DFT results

## Sb3SBr7 (Cm)
r²SCAN+rVV10 results
Sb 5s electron count per atom (filled states): 1.9
Sb 5s-band center vs. VBM (occupied states): -7.68 eV
Sb 5p electron count per atom (filled states): 2.2
S 3p electron count per atom (filled states): 4.5
S 3p-band center vs. VBM (occupied states): -2.48 eV
Br 4p electron count per atom (filled states): 5.3

## HgMnSe2 (P3m1)
r²SCAN+rVV10 results
Mn spin moment magnitude (with SOC): 3.28 μ_B

## Sc5Al (Cmmm)
r2SCAN meta-GGA results
cell volume per atom: 23.0 Å³/atom

## YZn5 (P6/mmm)
r2SCAN meta-GGA results
single-crystal elastic constant C11: 153 GPa
single-crystal elastic constant C12: 61.1 GPa
single-crystal elastic constant C13: 52.7 GPa
single-crystal elastic constant C33: 190 GPa
single-crystal elastic constant C44: 67.0 GPa

## La3Ni9Si2 (Immm)
r2SCAN meta-GGA results
interband part of Im ε(ω) at a photon energy of 0.5 eV: 64
interband part of Im ε(ω) at a photon energy of 0.75 eV: 49
interband part of Im ε(ω) at a photon energy of 1 eV: 43
interband part of Im ε(ω) at a photon energy of 1.25 eV: 35
interband part of Im ε(ω) at a photon energy of 1.5 eV: 31
interband part of Im ε(ω) at a photon energy of 2 eV: 22

## ZnBrCl (Cmc21)
r²SCAN+rVV10 shifted to the HSE06 gap results
long-wavelength index of refraction: 1.81
electronic dielectric constant: 3.26
real part of the complex refractive index at 589 nm: 1.84
long-wavelength birefringence: 0.052
refractive-index anisotropy at 589 nm: 0.059
νd: 35

## Bi2Ti2O7 (C2/m)
r2SCAN meta-GGA results
O 2p electron count per atom (filled states): 4.9
O 2p-band center vs. VBM (occupied states): -2.67 eV

## ScAgGa4 (Immm)
r2SCAN meta-GGA results
avg. Bader vol. (Sc): 11.6 Å3
avg. Bader vol. (Ag): 19.4 Å3
avg. Bader vol. (Ga): 18.4 Å3

## SrFe2C2 (I4/mmm)
r2SCAN meta-GGA results
optical reflectivity R at 450 nm: 33 %
optical reflectivity R at 550 nm: 42 %
optical reflectivity R at 633 nm: 47 %
optical reflectivity R at 650 nm: 47 %

## Ta2V3Fe (R-3m)
r2SCAN meta-GGA results
Ta 5d electron count per atom (filled states): 4.0
centre of gravity of the occupied Ta 5d states with respect to the Fermi energy: -2.07 eV
V 3d electron count per atom (filled states): 4.0
centre of gravity of the occupied V 3d states with respect to the Fermi energy: -1.78 eV
Fe 3d electron count per atom (filled states): 6.8
centre of gravity of the occupied Fe 3d states with respect to the Fermi energy: -2.44 eV

## Cs2PbNpS4 (P2/m)
r²SCAN+rVV10 results
⟨q_Bader⟩(Cs): 0.79 e
⟨q_Bader⟩(Pb): 1.06 e
⟨q_Bader⟩(Np): 2.04 e
⟨q_Bader⟩(S): -1.17 e

## VGeSb (P4/nmm)
r2SCAN meta-GGA results
V 3d electron count per atom (filled states): 4.1
centre of gravity of the occupied V 3d states with respect to the Fermi energy: -1.79 eV
Ge 4s electron count per atom (filled states): 1.3
centre of gravity of the occupied Ge 4s states with respect to the Fermi energy: -9.26 eV
Ge 4p electron count per atom (filled states): 2.8
centre of gravity of the occupied Ge 4p states with respect to the Fermi energy: -4.38 eV

## La5Sn2Si (Pbam)
r2SCAN meta-GGA results
⟨q_Bader⟩(La): 1.20 e
⟨q_Bader⟩(Sn): -1.97 e
⟨q_Bader⟩(Si): -2.05 e

## dolomite-type SrSn(BO3)2
r2SCAN meta-GGA results
O 2p electron count per atom (filled states): 5.0
O 2p-band center vs. VBM (occupied states): -2.46 eV

## La2Ru3 (Cmce)
r2SCAN meta-GGA results
intraband plasma frequency: 2.64 eV
Fermi-surface rms average of vF: 3.63 ×10⁵ m/s
λ × ρ0: 28.5 ×10⁻¹⁶ Ω m²
lowest Drude plasma frequency: 1.03 eV
maximum Drude plasma frequency: 3.31 eV
product of resistivity and electron mean free path along the most favourable axis: 19.1 ×10⁻¹⁶ Ω m²

## Tl2HCl3 (P-1)
r²SCAN+rVV10 results
energy above hull (E_hull): 40 meV/atom
cohesive energy Ec: 2.81 eV atom⁻¹
ρ: 5.13 g/cm³
formation energy E_f calculated with spin–orbit coupling (SOC): -0.925 eV atom⁻¹

## Sc3AlO (Cmcm)
r2SCAN meta-GGA results
bare Drude plasma energy: 3.31 eV
smallest eigenvalue of the unscreened plasma frequency tensor: 1.57 eV
lowest-energy plasmon: 14.09 eV
solar absorptance of an opaque sample: 50 %
luminous transmittance of a 10 nm thick film: 35 %
bandwidth of hyperbolic dispersion: 0.00 eV

## BaPaS3 (Pnma)
r²SCAN+rVV10 results
⟨q_Bader⟩(Ba): 1.53 e
⟨q_Bader⟩(Pa): 2.24 e
⟨q_Bader⟩(S): -1.25 e

## SrMg3Au (P21/m)
r2SCAN meta-GGA results
bare Drude plasma energy: 4.37 eV
smallest eigenvalue of the unscreened plasma frequency tensor: 3.87 eV
lowest-energy plasmon: 9.27 eV
plasmonic quality factor −ε1/ε2 at 633 nm: 1.1
solar absorptance of an opaque sample: 25 %
luminous transmittance of a 10 nm thick film: 32 %

## CuGa5Te8 (P-42m)
HSE06 hybrid DFT results
computed band-gap energy: 1.00 eV

## C2H18N8O8P2 (P-1)
r²SCAN+rVV10 results
cell volume per atom: 8.4 Å³/atom

## monoclinic ZnAs2
r2SCAN meta-GGA results
single-crystal elastic constant C46: 4.2 GPa

## Mn3RhPd12 (P4/mmm)
r2SCAN meta-GGA results
Mn 3d electron count per atom (filled states): 5.4
centre of gravity of the occupied Mn 3d states with respect to the Fermi energy: -2.86 eV
Rh 4d electron count per atom (filled states): 8.2
centre of gravity of the occupied Rh 4d states with respect to the Fermi energy: -2.40 eV
Pd 4d electron count per atom (filled states): 9.3
centre of gravity of the occupied Pd 4d states with respect to the Fermi energy: -2.73 eV

## TeSe2 (R-3m)
r²SCAN+rVV10 results
avg. Bader vol. (Te): 22.2 Å3
avg. Bader vol. (Se): 30.4 Å3

## Sc7Mg2 (P-31m)
r2SCAN meta-GGA results
logarithmic volume derivative of the magnetic moment: 1.12
bulk modulus −V(∂P/∂V): 51.4 GPa

## cascandite (CaScSi3O8(OH))
r2SCAN meta-GGA results
shear modulus μ: 53.0 GPa
Young's modulus: 132 GPa
Poisson's ratio ν: 0.25
ρ: 3.02 g/cm³
bulk modulus −V(∂P/∂V): 83.3 GPa
universal anisotropy index (5G_V/GR + KV/KR − 6): 1.0

## Ba2Mo3As3 (P-6m2)
r2SCAN meta-GGA results
σ_abs/V for a small spherical nanoparticle in water at λ = 400–700 nm: 8.4 μm²/μm³
σ_abs/V for a small spherical nanoparticle in water at λ = 700–1350 nm: 2.4 μm²/μm³

## SrRhZn11 (C2/m)
r2SCAN meta-GGA results
optical reflectivity R at 450 nm: 62 %
optical reflectivity R at 550 nm: 64 %
optical reflectivity R at 633 nm: 66 %
optical reflectivity R at 650 nm: 68 %

## Pt2RhO6 (C2/m)
r²SCAN+rVV10 results
avg. Bader vol. (Pt): 12.9 Å3
avg. Bader vol. (Rh): 11.6 Å3
avg. Bader vol. (O): 11.2 Å3

## Sc4TaRh5 (P4/mmm)
r2SCAN meta-GGA results
single-crystal elastic constant C11: 211 GPa
single-crystal elastic constant C12: 99.0 GPa
single-crystal elastic constant C13: 137 GPa
single-crystal elastic constant C33: 176 GPa
single-crystal elastic constant C44: 59.4 GPa
single-crystal elastic constant C66: 54.3 GPa

## Mg6Pt5 (Cmmm)
r2SCAN meta-GGA results
interband part of Im ε(ω) at a photon energy of 0.5 eV: 94
interband part of Im ε(ω) at a photon energy of 0.75 eV: 55
interband part of Im ε(ω) at a photon energy of 1 eV: 39
interband part of Im ε(ω) at a photon energy of 1.25 eV: 28
interband part of Im ε(ω) at a photon energy of 1.5 eV: 18
interband part of Im ε(ω) at a photon energy of 2 eV: 12

## Ta3B4 (Immm)
r2SCAN meta-GGA results
remark: metallic, and in good metals electrons carry most of the heat
electronic contribution to the thermal conductivity at 300 K (Wiedemann–Franz law): 76 W m-1 K-1
B/G: 1.38
longitudinal sound velocity vL: 6.72 km/s
shear wave velocity: 4.08 km/s
average sound velocity: 4.51 km/s
Debye temperature θD: 617 K
glass limit of κ_lat: 1.7 W m-1 K-1